First-principles data

| compound | symmetry | functional | net magnetic moment μ [μB/atom] |
|---|---|---|---|
| Sr2In3 | Fdd2 | DFT-r2SCAN | 0.00 |
| tetragonal La2CoO4 | I4/mmm | DFT-r2SCAN | 0.00 |